Simulation summary

With SevenNet-l3i5 (machine-learned potential), we obtain for CrCu₃ (#139) (remark: not the ground state) a lowest optical phonon at the zone centre (negative if imaginary) of 108.2 cm⁻¹. With vdW-DF2, we obtain for MgCd3Se2Te2 (P3m1) a calculated smallest direct gap of 0.438 eV. With HSE06, we obtain for Al₅As₄GaSb₂ (#156) a formation energy of -0.45 eV per atom. With PBEsol+DMFT, we obtain for Mn5B2 (C2/c) a largest lasting moment of a d shell in the paramagnet of 0.865 μB, a largest instantaneous moment of a d shell of 2.168 μB and a mass enhancement of the quasiparticles of 1.832.